First-principles data

formula, symmetry, system, theory, density of states within about 0.4 eV of the Fermi level [states/eV per atom]
Ca2IrInN, P4/mmm, "Pt substituting for Ir, 1 in 6", OFR2, 0.471